Simulation summary

r2SCAN predicts that a thin (010)-oriented layer of Mg-Co-Ga compound MgCoGa2 (approximately 7 Å thick, indexed in the ordered unit cell, with In on the outermost Ga sites) has an average DOS within approximately ±0.2 eV of the Fermi level of 0.611 states/eV per atom. DD-PBE0 gives S-site As (site 5 of 6) in Cd2ZnS3 (cadmium zinc sulfide) [#8] (1 of 18 replaced) a computed largest energy gap near the Fermi level of 1.152 eV, a net spin magnetic moment per cell of 1 μ_B and a highest spin magnetic moment among all atomic sites of 0.315 μ_B. r2SCAN predicts that the neutral Pt vacancy (site 3 of 5) in Ti-Mn-Pt compound Ti3MnPt12 [#123] (supercell size: 32 atoms) has an average DOS within approximately ±0.4 eV of the Fermi level of 0.472 states/eV per atom, a spin polarization P close to the Fermi level of 8.31 %, a net spin magnetic moment per cell of 9.902 μ_B and a highest spin magnetic moment among all atomic sites of 4.305 μ_B. mBEEF predicts that Pd-site Mg in β-PdCu (x_Mg = 25%) has an average DOS within approximately ±0.4 eV of the Fermi level of 0.311 states/eV per atom. RPA@PBEsol predicts that Co6NiPd [Pmm2] (remark: doubtful: it includes the strain energy of another functional's geometry) has an energy of mixing ΔE_mix (reference states: Co3Ni and Co3Pd, both in space group P-6m2) of -11.71 meV/atom. HSE06 gives the Mg-Ag-Zn-Ga compound Mg4Ag4Zn7Ga [#12] (near configuration) an average DOS within approximately ±0.4 eV of the Fermi level of 0.249 states/eV per atom. PBEsol+SOC gives the (100) UNCl surface [#129] (thickness t = 15.3 Å) (remark: doubtful) an average DOS within approximately ±0.2 eV of the Fermi level of 1.569 states/eV per atom. HSE06 predicts that the (100) surface of RuRh2Pt [I-4m2] (5.7 Å film) has a work function φ of 5.01 eV.